| Compound | System | Theory | Remark | Vertical ionization energy [eV] | Adiabatic ionization energy [eV] | Vertical electron affinity [eV] | Adiabatic electron affinity [eV] | Anion vertical detachment energy [eV] |
|---|---|---|---|---|---|---|---|---|
| gaseous MgCl(OMe) | name: chloro(methoxo)magnesium | B2GP-PLYP-D3(BJ)//ωB97X-D3(BJ) | not checked against measurements | 10.06 | 9.58 | 0.17 | 0.67 | 1.57 |